Simulation summary

When arsenic incorporated on the selenium sublattice (As_Se) in ordered ZnSe0.25S0.75 (space group P-43m) (alloy with ordered site occupancies) is calculated with hybrid DFT (HSE06) (remark: not checked against measurements), the ZPL position for electron capture by a center of charge 0 is 2.10 eV, the relaxation energy for electron capture in charge state 0 is 0.48 eV, the mean energy of the phonons coupled to electron capture by a center of charge 0 is 28 meV, the lower limit on the Huang–Rhys factor for electron capture by a center of charge 0 is 17.1, the classical ΔE_b for nonradiative electron capture at charge 0 is 1.37 eV and the emission peak energy for radiative electron capture in charge state 0 is 1.62 eV.